Computed values

| crystal | symmetry | case | functional | remark | result |
|---|---|---|---|---|---|
| Ta$_3$Ni$_2$Si | Fd$\bar{3}$m, #227 | r2SCAN-relaxed structure | r2SCAN with spin–orbit coupling + Boltzmann transport with a constant relaxation time | the same calculation in r2SCAN missed its lab check on Hall coefficients for a constant mean free path; the mean Hall coefficient's sign depends on the scattering that is assumed | ordinary R$_H$ at 295 K (low-field limit, negative if electron-like) 7.95 ×10⁻¹⁰ m³/C |
| non-crystalline In–Ga–Zn oxide with [In]:[Ga]:[Zn] = 5:1:6 | - | O atom (bonded to 1 In and 2 Zn; 3.03 Å from the defect) at an O vacancy (charge +2; the missing O was bonded to 3 In and 1 Zn; nearest metals In at 2.4 Å, In at 2.5 Å, Zn at 2.7 Å, In at 2.9 Å and Zn at 3.1 Å) | r2SCAN | such values missed their lab check; a learned potential made the glass; the sign means little, as η is near 1 | NQCC C_Q for ¹⁷O -3.65 MHz; asymmetry η$_Q$ of the quadrupole coupling tensor 0.98 |
| low quartz (silica) | - | B$_{Si}$–V$_{O}$ complex, global-minimum configuration found for each charge state | DD-r2SCAN | the pair may not be bound; not checked against measurements | trap level E$_t$ − E$_v$ (0/-1) 7.23 eV; rate of change with pressure of E$_T$ − E$_V$ for the (0/-1) level -91 meV/GPa; pressure coefficient of the energy separation from the (0/-1) level up to the CBM 220 meV/GPa |
| bare monoclinic HfO2(001) | - | ordered monolayer of the thiol C18H38S (R-SH → RS* + H*, R = octadecyl, H* on a surface anion), 3.79 molecules per nm², 1 per cell | r2SCAN+rVV10 on rev-vdW-DF2 geometries | this kind of calculation missed its lab check; such changes were mostly too negative | work function change upon coating (vacuum level shift, no band bending) -1.17 eV |
| Si(100) (2×1) reconstructed surface with every dimer atom capped by one Cl | - | SiH3Cl adsorbed, lateral cell area: 1.18 nm² | r2SCAN+rVV10 | - | minimum Si(molecule)–Cl(surface) distance 3.65 Å |
| extra molybdenum atom in porous organosilicate glass (SiCOH) with a 2:3 methyl-to-Si ratio | - | ground-state site in each structural model, averaged over models | r2SCAN+rVV10 on r2SCAN geometries | not checked against measurements; the glass is a bond-switching model | trap level E$_t$ − E$_v$ (+2/+1) 1.60 eV; trap level E$_t$ − E$_v$ (+1/0) 3.46 eV |
| gaseous NiCl2(py) | - | name: dichloro(pyridine)nickel | ωB97M-V//ωB97X-D3(BJ) | not checked against measurements; a ground state's spin is unsure; spin-contaminated | AIE 9.51 eV |
| (CH3)3CNH2 adsorbed on Mo(321) | - | - | RPBE//rev-vdW-DF2 | the same calculation in rev-vdW-DF2 missed its lab check on binding energies | harmonic Gibbs free energy of adsorption at 10 Pa and 200 °C 0.72 eV; harmonic Gibbs free energy of adsorption at 10 Pa and 300 °C 0.99 eV; harmonic Gibbs free energy of adsorption at 10 Pa and 400 °C 1.25 eV |